First-principles data

Crystal, Case, Method, Remark, out-of-plane IR intensity per cell [km/mol]
"SiO2(101) (α-cristobalite, 4.9 single silanols/nm²)", "band of the Si-O stretch of O bonded to Hf and Si (mixed with the Hf-O stretch of O bonded to Hf and Si; one mode per cell) at the reacting site after the step O-HfCl3* + MeOH → O-HfCl2(OMe)* + HCl (earlier: HfCl4 binds at O-H and loses Cl as HCl), cell area 1.6 nm²", PBEsol, not checked against measurements; the product may have lower forms, 45